Computed values

## quartz (SiO$_2$) in P3$_2$21, no. 154, substitutional vanadium impurity at the Si site, charge 0, spin 1/2, about C2 symmetry, nucleus: O with 2 Si at 1.61 to 1.62 Å, 3.55 Å from the atom with the most spin, mean of 2 alike
PBEsol on HSE06 geometries results
¹⁷O Fermi contact term: -1.30 MHz
¹⁷O axial hyperfine parameter b with A∥ = a + 2b: -0.30 MHz
quadrupolar coupling constant χ of oxygen-17: -5.20 MHz
Voronoi spin population of the atom: 0.001 electrons

## monoclinic HfO$_2$ in P2$_1$/c, no. 14, substitutional As impurity at the Hf site, charge -2, spin 1/2, about C1 symmetry, nucleus: O with 3 Hf at 2.04 to 2.14 Å, 3.31 Å from the atom with the most spin
DD-PBE0 on HSE06 geometries results
remark: this charge is never the stable one
¹⁷O Fermi contact term: -13.2 MHz
¹⁷O axial hyperfine parameter b with A∥ = a + 2b: -3.02 MHz
quadrupolar coupling constant χ of oxygen-17: 0.89 MHz
Voronoi spin population of the atom: 0.037 electrons